Calculated properties

Q: What does DD-PBE0 on HSE06 geometries give for Au on Si's site next to Sn on Si's site in diamond cubic Si (Fd-3m) (charge 0, spin 1/2, about Cs symmetry, nucleus: Si with 4 Si at 2.32 to 2.36 Å, 4.7 Å from the atom with the most spin, mean of 2 alike) (remark: the isotropic part lacks core polarization)?
A: The isotropic ²⁹Si hyperfine coupling a is -13.1 MHz and the axial ²⁹Si hyperfine coupling b (A∥ = a + 2b) is -2.75 MHz.

Q: What does PBEsol on HSE06 geometries give for a Ca atom occupying a Si lattice site in 4H-silicon carbide (4H polytype, charge -1, spin 1/2, on the quasi-cubic site of Si, about Cs symmetry, nucleus: Si with 4 C at 1.87 to 1.89 Å, 3.21 Å from the atom with the most spin) (remark: rough, as it's sensitive to the k-mesh; the isotropic part lacks core polarization)?
A: The isotropic ²⁹Si hyperfine coupling a is -5.48 MHz and the axial ²⁹Si hyperfine coupling b (A∥ = a + 2b) is -0.48 MHz.